Calculations on Zr2TaGe2 in P4/mbm with r2SCAN+SOC yield a formation energy of -0.8 eV/atom.